compound & symmetry & theory & shear modulus G [GPa] & elastic modulus (E) [GPa] \\
\hline
orthorhombic Al$_{2}$ScN$_{3}$ & Immm & r2SCAN & 179 & 432 \\
orthorhombic InZr$_{3}$ & Pmma & r2SCAN & 48 & 124 \\
rhombohedral Al$_{4}$NiCo$_{2}$Mn & R-3m & r2SCAN & 87 & 221 \\
trigonal Pt$_{4}$Te$_{7}$ & P3m1 & r²SCAN+rVV10 & 22 & 57 \\
monoclinic HgAg$_{3}$ & P2/m & r2SCAN & 21 & 58 \\
cubic PaCsO$_{3}$ & Pm-3m & r2SCAN & 73 & 187 \\
tetragonal CuLi & P4/nmm & r²SCAN+rVV10 & 17 & 44 \\
rhombohedral Ti$_{4}$In$_{2}$N$_{3}$ & R-3m & r2SCAN & 97 & 245 \\
cubic InNiTa & F-43m & r2SCAN & 84 & 214 \\
cubic OsZrTe & F-43m & r2SCAN & 73 & 191 \\
orthorhombic RuSi & Pnma & r2SCAN & 115 & 297 \\
orthorhombic Cu$_{44}$NiGe$_{5}$ & Pmm2 & PBEsol & 48 & 132 \\
tetragonal BeMgTe$_{2}$ & I-42d & r2SCAN & 23 & 60 \\
BaCoIrAs2 & P4/nmm & r2SCAN & 46 & 118 \\
monoclinic ScBi$_{2}$YO$_{8}$ & C2/c & r2SCAN & 66 & 170 \\
triclinic Mo$_{5}$TaHTe$_{8}$ & P-1 & r2SCAN & 18 & 45 \\
rhombohedral CrLa$_{6}$O$_{12}$ & R-3 & r2SCAN & 49 & 131 \\
NaHoGe2Te4 & Pm & r²SCAN+rVV10 & 19 & 49 \\
rhombohedral Dy$_{2}$CF$_{2}$ & R-3m & r²SCAN+rVV10 & 37 & 92 \\
monoclinic HgCaRb$_{2}$F$_{6}$ & P2$_{1}$/m & r2SCAN & 15 & 41 \\
orthorhombic VScO$_{4}$ & Cmcm & r2SCAN & 50 & 128 \\
tetragonal WSi & P4/nmm & r2SCAN & 181 & 440 \\
fergusonite NbLaO$_{4}$ & - & r²SCAN+rVV10 & 50 & 133 \\
tetragonal Co$_{2}$CaSi$_{2}$ & I4/mmm & r2SCAN & 90 & 217 \\